DFT results

LaYRhPt (Amm2) by DFT (r2SCAN) -> average QTAIM atomic volume of La 21.2 Å³, average QTAIM atomic volume of Y 15.9 Å³, average QTAIM atomic volume of Rh 26.6 Å³, average QTAIM atomic volume of Pt 28.2 Å³